DFT results

* ordered SiTe₀.₅Se₀.₅ (space group Pm), (111̄)-oriented surface: PBEsol surface formation energy 0.3 J m⁻²
* Cu₂CdO₄ (space group I4₁/a), (213)-oriented surface: r2SCAN+U+rVV10 (remark: may be polar) surface formation energy 1.7 J m⁻²
* arsenopyrite-type RuSbTe, (111̄)-oriented surface: r2SCAN+rVV10 surface formation energy 1.4 J m⁻²
* Sc₄GeTe₃ (space group R3̄m), (011̄5)-oriented surface: r2SCAN+rVV10 surface formation energy 0.8 J m⁻²
* BaGa2As2O7 (space group R32), (0001) surface: r2SCAN (remark: may be polar) surface formation energy 1.9 J m⁻²
* MgCdZn₂S₄ (space group Pc), (100)-oriented surface: r2SCAN surface formation energy 0.5 J m⁻²
* Mg₂Ni₃Zn (space group P6₃/mmc), (202̄1)-oriented surface, non-spin-polarized: r2SCAN surface formation energy 1.6 J m⁻²
* HoBiS₃ (space group Pnma), (100)-oriented surface: r2SCAN surface formation energy 0.3 J m⁻²
* Cu₂ZnIn₂S₅ (space group C222₁), (011)-oriented surface: r2SCAN surface formation energy 0.5 J m⁻²
* CaGaGeH (space group P3m1), (011̄2)-oriented surface: r2SCAN+rVV10 (remark: may be polar) surface formation energy 1.0 J m⁻²
* Sr3Zn2 (space group Cmmm), (041) surface: r2SCAN surface formation energy 0.5 J m⁻²
* Si₂Te (space group Cmcm), (010)-oriented surface: r2SCAN+rVV10 surface formation energy 0.2 J m⁻²